Q: What does DD-r²SCAN give for C_{O} in cassiterite (tin dioxide) (net spin 0 μB at charge +4 and 1 μB at charge +3, in a metastable form at charge +4 and +3) (remark: it has rearranged away from the named sites; one charge is never the lowest (negative U); the same atoms are lower as another defect; an unsure charge correction; such values missed their lab check)?
A: The vertical electron photoionization energy of the defect in charge state +3 is 3.02 eV and the vertical transition energy for radiative hole capture, initial charge state +3 is 0.97 eV.

Q: What does hybrid DFT (HSE06) give for the Zn_{Ga}–V_{As} center in cubic gallium arsenide (net spin 0 μB at charge 0 and 1 μB at charge -1, in a metastable form at charge 0) (remark: one charge is never the lowest (negative U); such energies were too low in their lab check)?
A: The vertical electron photoionization energy of the defect in charge state -1 is 0.64 eV and the vertical transition energy for radiative hole capture, initial charge state -1 is 0.71 eV.

Q: What does hybrid DFT (HSE06) give for the Sn_{Hf}–H_{i} center in monoclinic hafnia [P2_1/c] (net spin 0 μB at charge -1 and 1 μB at charge -2, in a metastable form at charge -1) (remark: one charge is never the lowest (negative U); the pair isn't bound at some charges; such energies were too low in their lab check)?
A: The vertical electron photoionization energy of the defect in charge state -2 is 2.21 eV.

Q: What does DFT (r2SCAN) give for O_{N} in wurtzite aluminum nitride [P6_3mc] (net spin 1 μB at charge 0 and 0 μB at charge -1) (remark: one charge is never the lowest (negative U); such energies were too low in their lab check)?
A: The vertical electron photoionization energy of the defect in charge state -1 is 1.92 eV and the vertical transition energy for radiative hole capture, initial charge state -1 is 2.99 eV.

Q: What does HISS give for P on N's site next to interstitial F in wurtzite GaN [P63mc] (net spin 0 μB at charge +3 and 1 μB at charge +2, in a metastable form at charge +2) (remark: it has rearranged away from the named sites; one charge is never the lowest (negative U); such values missed their lab check)?
A: The vertical electron photoionization energy of the defect in charge state +2 is 2.53 eV and the vertical transition energy for radiative hole capture, initial charge state +2 is 1.53 eV.

Q: What does DD-r²SCAN give for Br_{O} in monoclinic gallium(III) oxide (on the O site with 3 Ga neighbours at a mean 1.91 Å, net spin 0 μB at charge +3 and 1 μB at charge +2) (remark: one charge is never the lowest (negative U); the host also self-traps holes; such values missed their lab check)?
A: The E_opt (vertical), hole photoionization to the valence band from charge +3 is 3.97 eV.

Task: estimate the DFT (r2SCAN) result for Ga on Zr's site in monoclinic ZrO2 [P21/c] (net spin 2 μB at charge +1 and 1 μB at charge 0, in a metastable form at charge +1) (remark: the same atoms are lower as another defect; one charge would lose its carrier to a band; the host also self-traps holes; such energies were too low in their lab check).
Answer: E_opt (vertical), hole photoionization to the valence band from charge +1 0.67 eV

Task: estimate the hybrid DFT (HSE06) result for the Al_{Si}–Al_{Si} center in c-silicon (net spin 1 μB at charge -1 and 0 μB at charge -2) (remark: the pair isn't bound at some charges; such energies were too low in their lab check).
Answer: vertical electron photoionization energy of the defect in charge state -2 0.28 eV and vertical transition energy for radiative hole capture, initial charge state -2 0.86 eV